## Fe70Co5B25 glass
r2SCAN results
remark: a learned potential made the glass; this method failed its lab check
κ_lat at T = 300 K: 0.89 W m-1 K-1

## Ta75P25 glass (at.%)
r2SCAN results
remark: a learned potential made the glass
electrical resistivity at 300 K from the Kubo-Greenwood formula: 190 μΩ-cm

## amorphous Sr52Si36Ta12 oxynitride with 15% N
a learned potential results
density (d): 4.399 g cm⁻³
atomic number density ρ_0: 64.545 atoms/nm³
mean coordination of the cations: 5.634

## amorphous LiNbO3
r2SCAN+rVV10 results
remark: a learned potential made the glass
isochoric specific heat capacity from harmonic phonons at 100 K: 0.244 J g⁻¹ K⁻¹
isochoric specific heat capacity from harmonic phonons at 150 K: 0.381 J g⁻¹ K⁻¹
isochoric specific heat capacity from harmonic phonons at 200 K: 0.486 J g⁻¹ K⁻¹
isochoric specific heat capacity from harmonic phonons at 250 K: 0.565 J g⁻¹ K⁻¹
isochoric specific heat capacity from harmonic phonons at 300 K: 0.624 J g⁻¹ K⁻¹
isochoric specific heat capacity from harmonic phonons at 400 K: 0.700 J g⁻¹ K⁻¹

## amorphous Ge30Te36Se34
r2SCAN+rVV10 results
remark: a learned potential made the glass; its conductivities tend to be high
300 K min. thermal conductivity (Cahill-Pohl): 0.25 W m-1 K-1
high-T Cahill-Watson-Pohl minimum thermal conductivity: 0.26 W m-1 K-1
longitudinal sound velocity: 2.22 km s⁻¹
S-wave velocity: 1.23 km s⁻¹

## amorphous Sn67Si25W8 oxide
r2SCAN+rVV10 results
remark: a learned potential made the glass
volumetric mass density: 5.48 g cm⁻³

## amorphous (SnO2)0.517(SiO2)0.333(Ga2O3)0.149
r2SCAN+rVV10 results
remark: a learned potential made the glass
clamped-ion relative permittivity: 3.34
static dielectric constant κ: 10.0

## amorphous (TiO2)0.71(ZrO2)0.29
r2SCAN+rVV10 results
remark: a learned potential made the glass
average Born dynamical charge of oxygen: -2.60 e
average Born dynamical charge of titanium: 5.09 e
average Born dynamical charge of zirconium: 5.47 e